optB88-vdW gives Ga substituting for Zn in NiZnAl4 [I422] (1 in 4) a DOS within ~0.4 eV of EF of 0.356 states/eV per atom. LAK gives As(Al)^0 in NaCl-type AlAs (54 atoms/cell) a DOS within ~0.4 eV of EF of 0.324 states/eV per atom. PBEsol predicts that triclinic ordered In2Te1.5S1.5 [P1] has a volume of 30.6 Å³/atom. When In (I4/mmm) is measured, the mean surface energy is 0.63 J/m² (generally measured just below melting point). PBEsol gives the (110) facet of bcc In (15.8 Å thick layer) a γ_surf of 0.44 J/m2. In experiments on MgHg2 (I4/mmm), a = 3.838, c = 8.799 Å (MoSi2 type). PBE gives tetragonal intermetallic MgHg2 [I4/mmm] a lattice parameter along the a axis of 3.909 Å, a lattice parameter c of 8.944 Å, a ρ of 10.34 g/cc, an average nearest-neighbor distance of 2.981 Å and a minimum interatomic distance of 2.981 Å. PBEsol gives v(As)^0 (site 2 of 2) in monoclinic ordered GaP0.6As0.4 [Cm] (30 atoms/cell) (remark: doubtful) a total spin magnetic moment of the cell of 0.105 μ_B and a largest local spin magnetic moment μ_spin of 0.015 μ_B. LDA gives trigonal niobium aluminum nitride (NbAlN2) [P-3m1] a lattice parameter along the a axis of 2.890 Å, a lattice parameter c of 10.34 Å, a ρ of 6.567 g/cc, an average nearest-neighbor distance of 2.079 Å and a minimum interatomic distance of 2.027 Å. LAK gives cubic cobalt nickel silicide (Co3NiSi8) [Pm-3m] a DOS within ~0.4 eV of EF of 0.260 states/eV per atom. MACE-MPA-0 (machine-learned potential) predicts that Ti(Nb)^0 in tetragonal titanium niobium oxide (TiNbO4) [P-42_1m] (24-atom cell, chemical potentials of the pure elements) has a defect formation energy of -1.85 eV. HSE06@PBE gives the (311) facet of cubic calcium chloride (CaCl2) [Fm-3m] (10.0 Å thick layer) a valence band maximum below the vacuum level of 8.97 eV. r2SCAN predicts that ThRu2B2 [Fddd] has a DOS within ~0.4 eV of EF of 0.321 states/eV per atom. PBE+D3(BJ) predicts that a sheet of monoclinic ordered Hf0.5Zr0.5Se2 [P2_1/m] (thickness 1 layer) has a computed energy gap of 0.41 eV.